Computed values

| Crystal | Symmetry | Method | Result |
|---|---|---|---|
| SrAg₂ZnGa | Imm2 | r2SCAN | distance between the nearest silver and zinc atoms 2.58 Å; distance between the nearest zinc and gallium atoms 2.61 Å; distance between the nearest strontium and silver atoms 3.40 Å |
| UI2Cl | Cmcm | r2SCAN+rVV10 | in-plane electron effective mass 0.55 m_e; electron effective mass mn* (density of states) 0.75 m_e; 300 K effective density of conduction-band states NC 1.6e+19 cm⁻³; separation between the lowest conduction band and the next one of the same spin 0.04 eV; separation between the spin-up and spin-down conduction band minima 0.72 eV; valence-band hole effective mass 1.9 m_e |